Computed values

We ran DD-RSH-CAM on As substituting for Se (site 2 of 4) in CdZn5S2Se4 [P1, no. 1] (1/8 substitution) (remark: doubtful) and found that its net spin moment of the cell is 0.000 μB and its largest spin moment on one atom is 0.000 μB.